Computed values

BHF₂* → BF₂* + H* on Mo(110) by harmonic transition-state theory on optB88-vdW//rev-vdW-DF2 (remark: the same calculation in rev-vdW-DF2 missed its lab check on barriers) -> log10(k_1/s⁻¹), forward step, T = 200 °C 12.2, log10(k_1/s⁻¹), forward step, T = 300 °C 12.5, log10(k_1/s⁻¹), forward step, T = 400 °C 12.7, lg(k_rev/s⁻¹) at 300 °C, site-normalised, unit coverages 11.1, log10 of the reaction probability per incident gas molecule at 300 °C 0.0
the reaction TaH2* → TaH* + H* on Si-terminated TaSi2(10-12) by harmonic transition-state theory on r2SCAN+rVV10//rev-vdW-DF2 (remark: the same calculation in rev-vdW-DF2 missed its lab check on barriers; the surface itself rearranges) -> log10(k_1/s⁻¹), forward step, T = 200 °C 7.2, log10(k_1/s⁻¹), forward step, T = 300 °C 8.3, log10(k_1/s⁻¹), forward step, T = 400 °C 9.1, lg(k_rev/s⁻¹) at 300 °C, site-normalised, unit coverages 9.7
dissociation of adsorbed cyclo[CH(SiCl₂)CHCHCHCH] into adsorbed Cp and SiCl₂ on the Si-terminated (101̄1) surface of hexagonal MoSi₂ by harmonic transition-state theory on r2SCAN+rVV10//rev-vdW-DF2 (remark: the same calculation in rev-vdW-DF2 missed its lab check on barriers) -> log10(k_1/s⁻¹), forward step, T = 200 °C 1.4, log10(k_1/s⁻¹), forward step, T = 300 °C 3.6, log10(k_1/s⁻¹), forward step, T = 400 °C 5.1, lg(k_rev/s⁻¹) at 300 °C, site-normalised, unit coverages 6.0
the reaction OSiO* → SiO* + O* on Si-terminated CoSi2(111) by harmonic transition-state theory on r2SCAN+rVV10//rev-vdW-DF2 (remark: the same calculation in rev-vdW-DF2 missed its lab check on barriers) -> log10(k_1/s⁻¹), forward step, T = 200 °C -3.0, log10(k_1/s⁻¹), forward step, T = 300 °C -0.1, log10(k_1/s⁻¹), forward step, T = 400 °C 1.9, lg(k_rev/s⁻¹) at 300 °C, site-normalised, unit coverages 11.1
the reaction CH3CH* → CH3* + CH* on Al/Co-terminated CoAl(110) by harmonic transition-state theory on r2SCAN+rVV10//rev-vdW-DF2 (remark: the same calculation in rev-vdW-DF2 missed its lab check on barriers; the slab's lower magnetic state isn't used) -> log10(k_1/s⁻¹), forward step, T = 200 °C -1.2, log10(k_1/s⁻¹), forward step, T = 300 °C 1.2, log10(k_1/s⁻¹), forward step, T = 400 °C 2.9, lg(k_rev/s⁻¹) at 300 °C, site-normalised, unit coverages -1.2
Al(C₂H₅)₃* → Al(C₂H₅)₂* + C₂H₅* on Al-terminated γ-TiAl(110) by harmonic transition-state theory on r2SCAN+rVV10//rev-vdW-DF2 (remark: the same calculation in rev-vdW-DF2 missed its lab check on barriers; it probably has a faster way to split; the slab's lower magnetic state isn't used; a reactant or product has no intact minimum) -> log10(k_1/s⁻¹), forward step, T = 200 °C 12.5, log10(k_1/s⁻¹), forward step, T = 300 °C 12.5, log10(k_1/s⁻¹), forward step, T = 400 °C 12.6, log10 of the reaction probability per incident gas molecule at 300 °C 0.0
reaction AlH3(N(CH3)3)* → AlH3* + N(CH3)3* on Al/Ni-terminated NiAl(110) precovered with 2.4 acac per nm², 1.64 nm² cell, acac: acetylacetonate by harmonic transition-state theory on RPBE//rev-vdW-DF2 (remark: may be too fast, as any rise to the separated fragments isn't counted) -> log10(k_1/s⁻¹), forward step, T = 200 °C 13.0, log10(k_1/s⁻¹), forward step, T = 300 °C 13.1, log10(k_1/s⁻¹), forward step, T = 400 °C 13.1, log10 γ (reaction probability per gas-phase collision with the surface, no blocking by the layer, 300 °C) -7.3
the reaction cyclo[CH(CH3)CH2CH2CH2CH2]* → cyclo[C(CH3)CH2CH2CH2CH2]* + H* on Al/Sc-terminated Al3Sc(111) by harmonic transition-state theory on r2SCAN+rVV10//rev-vdW-DF2 (remark: the same calculation in rev-vdW-DF2 missed its lab check on barriers) -> log10(k_1/s⁻¹), forward step, T = 200 °C 1.0, log10(k_1/s⁻¹), forward step, T = 300 °C 2.9, log10(k_1/s⁻¹), forward step, T = 400 °C 4.2, lg(k_rev/s⁻¹) at 300 °C, site-normalised, unit coverages 6.2, log10 of the reaction probability per incident gas molecule at 300 °C -9.0